Computed values

- CdSiCl<sub>6</sub> in R-3, No. 148: SG4 harmonic mean of the directional hole effective masses 1.811 m_0, VRH shear modulus G 16.25 GPa, Hill-averaged Young's modulus 40.85 GPa, elastic stiffness constant C<sub>11</sub> 43.66 GPa, elastic stiffness constant C<sub>12</sub> 11.74 GPa
- scheelite-type ScVO4 in I41/a, +1.5% biaxial strain in the (001) plane, other dimensions held: r2SCAN+D3(BJ) total (electronic + ionic) dielectric constant 24.1
- TiAs<sub>2</sub>O<sub>6</sub>ClF in P3, No. 143: BEEF-vdW Γ-point frequency of the computational cell's topmost phonon branch 888.1 cm^-1
- H<sub>2</sub>InBr<sub>5</sub> in P1, No. 1: MGGAC calculated band gap E<sub>g</sub> 3.94 eV
- BaRuF<sub>6</sub> in R-3m, No. 166: DFT-r2SCAN E<sub>f</sub> -2.91 eV/atom
- ordered Cd<sub>0.25</sub>Hg<sub>0.75</sub>S<sub>0.75</sub>Se<sub>0.25</sub> in R3m, No. 160: SevenNet-0 (machine-learned potential) lowest ω<sub>opt</sub>(Γ) (< 0 if imaginary) 18.87 cm^-1
- CaSiSeO6 in P312: DFT-PBEsol calculated band gap E<sub>g</sub> 3.04 eV
- zircon-type lutetium orthophosphate, ε_[001] = -3%, uniaxial: sX-LDA calculated band gap E<sub>g</sub> 7.94 eV; vs observed: unstrained LuPO4 (I41/amd): band gap 8.3 eV
- InBPSb in R3m, No. 160, ε_[0001] = -1%, uniaxial: B1WC calculated smallest direct gap 1.386 eV
- HfAgZn<sub>4</sub> in P4/mmm, No. 123: DFT-HSE06 (remark: doubtful: it includes the strain energy of another functional's geometry) E<sub>f</sub> -0.10 eV/atom
- MgHfN2 in R-3m, at 10 GPa: DFT-PBEsol volume 10.6 Å³ per atom
- ordered Ba<sub>0.5</sub>Sr<sub>0.5</sub>Mg<sub>2</sub>InGa in Amm2, No. 38: DFT-r2SCAN crystal density 4.260 g/cc, mean nearest-neighbour distance 2.924 angstrom, unit-cell parameter a 6.676 angstrom, b 6.654 angstrom, c 12.13 angstrom, average nearest-neighbor distance around Ba (CN = 16) 3.723 angstrom
- GaAlS2Se in Cm, +1.2% uniaxial strain along [010]: DFT (LDA) calculated smallest direct gap 1.818 eV
- CsRbOsO<sub>2</sub>F<sub>4</sub> in Cm, No. 8, biaxial ε<sub>∥</sub> = -1.5%, (001) plane: DFT-HSE06 calculated smallest direct gap 3.171 eV
- BaSrAg2P2 in P-3m1: PET-MAD-S 1.6 (machine-learned potential) (remark: without LO-TO splitting) highest-frequency Γ mode without LO–TO splitting 222 cm^-1
- ordered Ge<sub>0.1</sub>Si<sub>0.9</sub> in Imm2, No. 44, cell parameters taken from SnSi<sub>9</sub>: evGW@r2SCAN calculated band gap E<sub>g</sub> 1.09 eV
- ordered Ba<sub>0.5</sub>Sr<sub>0.5</sub>NbO<sub>3</sub> in Fm-3m, No. 225, P = 5 GPa: TM DOS within ~0.2 eV of E<sub>F</sub> 0.240 states/eV per atom
- LiIn<sub>3</sub>As<sub>2</sub>Te<sub>2</sub> in P-4m2, No. 115: DFT-PBEsol (remark: without LO-TO splitting) highest-frequency Γ mode without LO–TO splitting 336 cm^-1
- LaCo2In2B in P4/mmm: optB88-vdW DOS within ~0.2 eV of E<sub>F</sub> 0.628 states/eV per atom, electron spin polarization in an energy window around E<sub>F</sub> 18.65 %, maximum spin magnetic moment on a single atom 0.642 Bohr magnetons
- NaAsTi2O6 in C2/m: DFT-r2SCAN E<sub>f</sub> -2.44 eV/atom
- In<sub>2</sub>ZnSnN<sub>4</sub> in Pm, No. 6: DFT-HSE06 calculated band gap E<sub>g</sub> 0.59 eV
- ordered Si<sub>0.5</sub>Ge<sub>0.5</sub> in Amm2, No. 38, +1.5% shear deformation between [100] and [001]: PET-MAD-S 1.6 (machine-learned potential) lowest ω<sub>opt</sub>(Γ) (< 0 if imaginary) 76.46 cm^-1
- CsRbS in P4<sub>2</sub>/mmc, No. 131: DFT-PBEsol calculated smallest direct gap 1.938 eV
- Hf3TiO8 in P-43m: PET-OMAD-S (machine-learned potential) volume 10.5 Å³ per atom
- Li3NbO4 in I4/mmm, at 3 GPa: GW (G₀W₀@PBEsol) calculated smallest direct gap 2.848 eV
- RbLiCdO<sub>2</sub> in P3m1, No. 156: MACE-MPA-0 (machine-learned potential) E<sub>f</sub> -1.36 eV/atom
- ordered Sn<sub>0.25</sub>Si<sub>0.25</sub>Ge<sub>0.5</sub> in Fmm2, No. 42: DFT-r2SCAN (remark: doubtful: the gap is so narrow that the bands may be crossed or inverted) calculated band gap E<sub>g</sub> 0.04 eV
- Nb<sub>3</sub>V<sub>3</sub>AlSn in R3, No. 146: DFT-HSE06 calculated band gap E<sub>g</sub> 0.00 eV
- BaZn<sub>2</sub>GeSn in I4mm, No. 107: DFT-HSE06 DOS within ~0.2 eV of E<sub>F</sub> 0.153 states/eV per atom
- YZn<sub>2</sub>SbO<sub>6</sub> in R3, No. 146: DFT-PBEsol elastic stiffness constant C<sub>33</sub> 183.4 GPa, elastic stiffness constant C<sub>44</sub> 62.60 GPa, Hill-averaged Poisson ratio 0.312, v<sub>L</sub> (polycrystal) 6.085 km/s, isotropic aggregate V<sub>S</sub> 3.183 km/s, Debye temperature from elastic constants 464.9 K
- Ti<sub>2</sub>NbIr in P4<sub>2</sub>/mmc, No. 131: SevenNet-l3i5 (machine-learned potential) incompressibility 190 GPa
- HfPt4 in I4/m, on the lattice of VPt4: SevenNet-l3i5 (machine-learned potential) lowest ω<sub>opt</sub>(Γ) (< 0 if imaginary) 112.2 cm^-1